CoPtFe$_6$ (P4/mmm, tetragonal), biaxially strained by -1.5% in the (110) plane by MS2 -> magnetic moment 2.3 μB per atom